Calculated properties

Formula; Symmetry; System; Theory; Remark; Result
hexagonal ScPdSn; #190; r2SCAN-relaxed structure; r²SCAN + spin-orbit coupling; -; "specific Sharvin conductance, (0001) plane 0.260 ×10¹⁵ S/m²; specific Sharvin conductance, (10-10) plane 0.116 ×10¹⁵ S/m²; specific Sharvin conductance, (11-20) plane 0.116 ×10¹⁵ S/m²; specific Sharvin conductance, (10-11) plane 0.199 ×10¹⁵ S/m²"
O(2×2)/Ru(0001) surface with hcp-site O at 1/4 ML coverage; -; Se atom (bonded to 2 H, and to Ru of the surface) of intact adsorbed H2Se, adsorbed at a surface density of 0.99 × 10¹⁴ per cm²; r²SCAN ΔSCF on r²SCAN+rVV10 geometries; "not checked against measurements; at best metastable, as a reacted form is lower"; "EB(Se 3d5/2) + Φ(adsorbate-free surface) − EB(Se 3d5/2 of Se bonded to 2 H in gas-phase H2Se) -1.25 eV; selenium 3d5/2 chemical shift (initial-state part, relative to selenium bonded to 2 H in H2Se vapour, after adding the work function of the surface without adsorbates) 1.97 eV; screening contribution ΔE_scr to the Se 3d5/2 XPS shift from Se with 2 H nearest neighbours in H2Se vapour, after adding the surface's pre-adsorption work function -3.22 eV"
amorphous 3:2:1 indium-gallium-zinc oxide; -; O atom (bonded to 3 In at 2.00 to 2.16 Å) (the lower in coupling of 2 such), defect-free, melt-quenched sample 1; DFT-r2SCAN; "such values missed their lab check; a learned potential made the glass"; "oxygen-17 quadrupolar coupling C_Q 5.18 MHz; ηQ 0.49"
β-Si3N4(0001) with 6.0 NH2/nm² and 6.0 NH/nm²; -; "band of the C-H stretch of CH3 bonded to N (the higher in wavenumber of 2 such; 2 modes per cell) at the reacting site after the step N-H* + SiMe2(NMe2)2 → N-SiMe2(NMe2)* + HNMe2, in-plane cell area of 1.5 nm²"; r²SCAN+rVV10; "such values missed their lab check in r2SCAN+rVV10; the product may have lower forms"; "lower end of the band's harmonic frequency range 2979 cm^-1; harmonic frequency ω of the band's highest-frequency mode 2998 cm^-1"
A-type lanthanum sesquioxide; -; substitutional Sn on the La site, charge -1, atom: O with 5 La at 2.41 to 2.85 Å, 3.1 Å from the defect; PBEsol ΔSCF on r²SCAN geometries; such values missed their lab check; "O 1s core-level shift relative to the same site in the perfect crystal -0.32 eV; O 1s core-level shift with respect to the site-averaged pristine bulk value -0.57 eV"
O2 on Se's site in free-standing monolayer InSe; -; -; dielectric-dependent range-separated hybrid r²SCAN; such values missed their lab check; "E(0/2-) - E_VBM 2.96 eV; E_CBM - E(0/2-) 0.21 eV; vacuum-referenced (0/-2) charge transition level -3.98 eV"
amorphous 1:1:4 indium-gallium-zinc oxide; -; "Zn atom (bonded to 4 O; 3.19 Å from the defect) at an O vacancy holding one H (charge -1; as H on metal; the missing O was bonded to 4 Zn; nearest metals Zn at 1.1 Å, Zn at 1.6 Å, Zn at 2.2 Å, Zn at 3.2 Å and Zn at 3.3 Å)"; HSE06 on r²SCAN geometries; "such values missed their lab check; a learned potential made the glass; metals trap two of the electrons, and in HSE06 such forms are almost never as stable as charge +1; includes a lasting rearrangement of the glass"; C_Q(⁶⁷Zn) 21.8 MHz
SnO2 (P42/mnm) with a substitutional niobium concentration of 1.7×10²¹ cm⁻³ (6.25% of the tin positions); -; without spin-orbit coupling, periodic arrangement of neutral dopant atoms, undoped bulk r2SCAN cell dimensions; LAK on r²SCAN geometries; "not checked against measurements; dopant states pin the Fermi level, so the carrier count is an estimate"; "mean energy of the minority-spin Nb d level in the conduction band (above the valence band edge) 4.79 eV; bottom of the minority-spin Nb d level in the conduction band (above the valence band edge) 4.45 eV; top of the minority-spin Nb d level in the conduction band (above the valence band edge) 5.24 eV; fractional occupation of the conduction-band Nb d level in the minority spin channel 0.0 %; share on Nb of the minority-spin Nb d level in the conduction band 65 %"
CH4(a) → CH3(a) + H(a) on NiSi(111)-Ni/Si; -; -; rev-vdW-DF2; this method missed its lab check; "barrier height from the adsorbed reactant to the transition state 1.20 eV; transition-state level on the energy profile, with the gas-phase reactant as zero 1.05 eV"
alpha-cobalt metal; -; substitutional Re atom; DFT-PBEsol; -; "solute local moment -0.4 Bohr magnetons; change in total magnetic moment due to the defect -6.0 Bohr magnetons"
an adlayer of atomic I on Ru/Si-terminated CsCl-type RuSi(110); -; 0.97 nm² cell; rev-vdW-DF2; -; "work function for an areal density of 4.1 adsorbates per nm² 4.88 eV; Δq_Bader per adsorbate (mean, negative for electron gain) at 4.1 nm⁻² -0.23 e; work function for an areal density of 5.1 adsorbates per nm² 5.14 eV; Δq_Bader per adsorbate (mean, negative for electron gain) at 5.1 nm⁻² -0.23 e; work function for an areal density of 6.2 adsorbates per nm² 5.26 eV; Δq_Bader per adsorbate (mean, negative for electron gain) at 6.2 nm⁻² -0.22 e"
third transition state in the aqueous cleavage of the Si-O bond of Si(OH)2-O in the ring Si(OH)2O(SiH2O)4 (a cluster model of SiO2) by HF with H3O⁺; -; "3 further explicit waters, etchant at 1 mol/L, its parts already together, associative path; at this point: 2 H transfers"; B3LYP-D4/C-PCM; -; "Si(central)–O(leaving) bond length 1.826 angstrom; magnitude of the imaginary wavenumber 464 cm^-1"
gaseous TiF2; -; -; ωB97M(2)//PBE0-D3(BJ); -; ΔE(BS singlet − triplet) 36.6 kJ/mol
low-density a-InGaZnO4 (ρ = 4.75 g/cm³); -; "Zn atom (bonded to 4 O; 3.71 Å from the defect) at an O vacancy holding one H (charge +1; as H on metal; the missing O was bonded to 2 Ga and 1 Zn; nearest metals Zn at 2.0 Å, Ga at 2.5 Å, Ga at 3.3 Å, In at 3.6 Å and In at 3.7 Å)"; DFT-r2SCAN; "not checked against measurements; a learned potential made the glass; includes a lasting rearrangement of the glass; without the cell's charged background, about 0.2 eV higher per unit of positive charge; with the core hole its sign may differ"; "Zn 1s BE shift (initial state only) vs. mean Zn BE of the defect-free film 0.25 eV; initial-state zinc 1s core-electron binding energy minus that of the same atom without the defect -0.17 eV"
pristine Cu(111); -; inhibitor layer of pentanenitrile (bound by BuCN → C5H8N* + ½ H2), A = 1.48 nm² per cell; rev-vdW-DF2//r²SCAN+rVV10; "r2SCAN+rVV10 missed its lab check on layers' densities and losses; this layer may not form"; "reaction energy per molecule for raising the grafting density from 0 to 0.7 nm⁻² 0.28 eV; reaction energy per molecule for raising the grafting density from 0.7 to 1.3 nm⁻² 0.18 eV; reaction energy per molecule for raising the grafting density from 1.3 to 2 nm⁻² -0.06 eV; reaction energy per molecule for raising the grafting density from 2 to 2.7 nm⁻² 0.12 eV; reaction energy per molecule for raising the grafting density from 2.7 to 3.4 nm⁻² -0.01 eV; reaction energy per molecule for raising the grafting density from 3.4 to 4 nm⁻² 0.57 eV"
wurtzite-type AlN with scandium substituted on 16.7% of the cation sites; -; uniform switching path through layered-hexagonal, (0001) film, ε_biax = -3%, one quasirandom Al40Sc8N48 cell; HSE06 on r²SCAN+rVV10 geometries; not checked against measurements; energy barrier for polarization reversal 580.1 meV per formula unit
silicon(IV) oxide; -; PKA on the O sublattice, α-quartz type, PKA coordinated by 2 Si, 180-atom supercell, 0 K, recoil direction [0.45 0.55 -1 -0.62], 48° from the direction to a bonded neighbor, impact parameter 0.6 Å with the O atom 4.5 Å ahead, PKA energy 22.6 eV, single trajectory; DFT-r2SCAN; not checked against measurements; stored energy of the relaxed damage 7.48 eV
TaC; Fm-3m; Ru on C's site; RPBE on r²SCAN geometries; not checked against measurements; heat of solution of ruthenium (references: bulk Ru, diamond-phase carbon) 5.39 eV
one Nb atom on free-standing graphene with a divacancy whose 4 rim atoms each carry one H; -; where it lands; r²SCAN+rVV10; this method missed its lab check; distance from the sheet's mid-plane 0.81 angstrom
RhAl-on-RhAl(110) ALD (thermal, Al/Rh-terminated starting surface, Rh(CH2CHCH2)3 → Al(N(CH3)2)3 → H2); -; doses: 10 Pa for 2 s then 100 Pa for 10 s then 100 Pa for 10 s, with 5 s purges; a mean-field microkinetic model on optB88-vdW//rev-vdW-DF2 (worse than guessing on published processes); "this model missed its lab check; the model has no sink for the precursor's carbon, so any that stays limits growth"; bottom of the ALD process temperature window, scan of 50–400 °C 275 °C
gas-phase reaction MgPh2 → MgPh + Ph; -; -; CCSD(T)//PBE0-D3(BJ); not checked against measurements; bond-breaking enthalpy at 298 K 306.9 kJ/mol
amorphous In-Ga-Zn oxide (In:Ga:Zn = 2:1:2); -; O atom (bonded to 1 In and 2 Ga at 1.84 to 2.38 Å), defect-free, quenched sample 4; DFT-r2SCAN; "such values missed their lab check; a learned potential made the glass"; "oxygen-17 quadrupolar coupling C_Q 3.07 MHz; ηQ 0.76"
near-interface Ge dangling bond with two Si and one Ge back-bonds at SiO2 on strain-relaxed Si0.75Ge0.25(001); -; 0.9 Å into the Si0.75Ge0.25 from interface 1, total charge 0, reaction: Ge• + H2 → Ge-H + H; RPBE; "one path at one site in one model; the released atom ends up bonded, not free; an end point may not be fully relaxed; the same calculation in HSE06 missed its lab check"; "forward barrier height 1.26 eV; reverse energy barrier 0.42 eV; energy difference between final and initial states, E_f − Ei 0.84 eV"
additional Mg atom in organosilicate glass (SiCOH) with a 25% fraction of CH2 bridging groups; -; defect charge 0, energetically preferred site of each cell, arithmetic mean over cells; DFT-r2SCAN; "not checked against measurements; the glass is a bond-switching model"; "solution energy referenced to bulk Mg 0.67 eV; insertion energy relative to an isolated Mg atom -1.04 eV"
WOF4* + SiH3* -> WOF3* + SiH3F* on Si-terminated tetragonal WSi2 (112); -; -; RPBE//rev-vdW-DF2; this method puts whole depositions too far uphill; reaction energy at infinite separation of the adsorbed species -0.63 eV
gas-phase reaction Ge(OtBu)4 + HF → GeF(OtBu)3 + tBuOH; -; -; transition-state theory on ωB97M-V//PBE0-D3(BJ); "not checked against measurements; the barrier from the reactants' complex may be much higher"; "log10(k_obs/s⁻¹) under pseudo-first-order conditions, 100 Pa co-reactant, 200 °C -1.8; log10(k_obs/s⁻¹) under pseudo-first-order conditions, 100 Pa co-reactant, 300 °C -1.0; log10(k_obs/s⁻¹) under pseudo-first-order conditions, 100 Pa co-reactant, 400 °C -0.4"
orthorhombic scandium monosilicide; #63; Si-on-Sc antisite defect; RPBE + dilute-defect thermodynamics; not checked against measurements; "Arrhenius formation energy at 300 °C at exact stoichiometry 2.64 eV; effective defect formation energy E_f,eff from the local Arrhenius slope of concentration at 300 °C, off-stoichiometric with 0.2 at.% excess Sc 6.52 eV; effective defect formation energy E_f,eff from the local Arrhenius slope of concentration at 300 °C, off-stoichiometric with 0.2 at.% excess Si 0.00 eV"
CCO* → CO* + C* on Pt(111); -; -; harmonic transition-state theory on rev-vdW-DF2; this method missed its lab check on barriers; "decadic logarithm of the forward rate coefficient in s⁻¹ at 200 °C 4.2; decadic logarithm of the forward rate coefficient in s⁻¹ at 300 °C 5.7; decadic logarithm of the forward rate coefficient in s⁻¹ at 400 °C 6.8; log10 of the backward rate constant in site⁻¹ s⁻¹ at 300 °C and unit coverages 0.4"
the gas-phase ion-pair formation e⁻ + AlH2(NMe3) → AlH(NMe3)⁺ + H⁻ + e⁻; -; -; r²SCAN-D4//ωB97X-D3(BJ); not checked against measurements; thermochemical threshold at 0 K 8.07 eV
clean Si(001)-(2×1); -; reaction NH3(g) → NH2* + H* (dissociative adsorption) at neighbouring atoms of two dimers in one row (bare Si and bare Si), A = 2.36 nm² per surface cell; r²SCAN+rVV10; "not checked against measurements; the path was followed in a higher electronic state"; energy of reaction, from isolated reactants to product -2.21 eV
B solute at the Σ9 (114)[1-10] STGB in bcc Mo; -; interstitial solute, areal density 1.19 nm⁻²; r²SCAN + Landauer transport; this method missed its lab check on pure metals' clean boundaries; "excess specific resistance relative to the clean boundary -0.017 fΩ m²; resistance–area product (RA) 0.874 fΩ m²; mean probability of electron backscattering at the interface 51.8 %; Landauer conductance per unit cross-sectional area 0.5926 ×10¹⁵ S/m²"
dissociation of adsorbed SiHCl into adsorbed SiCl and H on Rh(111); -; -; rev-vdW-DF2; the saddle is mainly another motion than the bond's breaking; "Si-H bond length in the transition state (breaking bond) 1.52 angstrom; ν‡ (magnitude of the imaginary frequency, fixed slab) 54 cm^-1; net atomic Bader charges summed over the adsorbate in the transition state 0.54 e; change in forward activation energy on including zero-point energy -0.02 eV"